First-principles data

With DSH, we obtain for a F-on-N substitution (site 4 of 8) in monoclinic ZnN6 (C2) (8.33% F substitution) a calculated widest gap near the Fermi level of 5.532 eV, a calculated gap between filled and empty levels of 5.532 eV, a net spin moment of the cell of 2 μB and a largest spin moment on one atom of 0.623 μB. With r²SCAN, we obtain for a neutral native Sr interstitial in orthorhombic SrPd4Si (Pmma) (24-atom simulation cell, with respect to the elemental phases) (remark: doubtful) a formation energy of 1.43 eV. With PBEsol, we obtain for the (11-20) surface of PbSnTe2 (R3m) (6.6 Å film) an ionization energy of 4.39 eV. Calculations on the (11-20) surface plane of trigonal UCu2P2 (P-3m1) (film thickness 7.7 Å) with PBEsol+D3(BJ)-ATM yield a magnetic moment of 0.40 μB per atom.